Computed values

interstitial N at the coincidence interface of C54 TiSi2(001) with bcc Ta(110) (solute areal density 1/(1.18 nm²), lattice-matched with 6:15 surface cells at a relative rotation of 10.7°, Ta lattice strained 1.6% and 0.2%, lattice parameters ordered a < b < c) was studied in r2SCAN (remark: not checked against measurements; an idealized interface, with no sites tried inside the Ta; the conductor would break within itself first), where its free-surface segregation energy from an interstitial site in bulk TiSi2 (negative if bound), solute on the TiSi2 fracture surface equals -2.53 eV. Within r2SCAN, interstitial N at the coincidence interface of C54 TiSi2(001) with Ti-terminated TiN(111) (one solute atom per 1.38 nm², matched at 7:19 surface cells, rotated by 4.2°, TiN strained by -3.1% and -3.6%, with a the shortest axis and c the longest) (remark: not checked against measurements; an idealized interface, with no sites tried inside the TiN; may not be fully relaxed; the host has moments that may be an artifact; the interface was relaxed in a higher electronic state; the conductor would break within itself first) is found to have a free-surface segregation energy from an interstitial site in bulk TiSi2 (negative if bound), solute on the TiSi2 fracture surface of -2.46 eV. Within r2SCAN, interstitial F at the coincidence interface of C54 TiSi2(001) with Ta-terminated WC-type TaN(0001) (1 solute per 1.38 nm², 7:19 surface-cell coincidence, twist 4.2°, TaN strain -1.2% and -1.8%, axes set so that a < b < c) (remark: not checked against measurements; an idealized interface, with no sites tried inside the TaN; the host has moments that may be an artifact; the conductor would break within itself first) is found to have a free-surface segregation energy from an interstitial site in bulk TiSi2 (negative if bound), solute on the TiSi2 fracture surface of -4.66 eV. interstitial C at the coincidence interface of C54 TiSi2(001) with Ru(0001) (solute areal density 1/(0.79 nm²), lattice-matched with 1:3 surface cells at a relative rotation of 29.9°, Ru lattice strained 2% and 1.4%, lattice parameters ordered a < b < c) was studied in r2SCAN (remark: not checked against measurements; an idealized interface, with no sites tried inside the Ru; the conductor would break within itself first), where its free-surface segregation energy from an interstitial site in bulk TiSi2 (negative if bound), solute on the TiSi2 fracture surface equals -2.31 eV.